Computed values

Task: estimate the r2SCAN result for Hf3GeO8 (I-42m, No. 121).
Answer: percentage of the positive CTE contribution offset by negative-Grüneisen modes at 300 K (r2SCAN) 0.00 %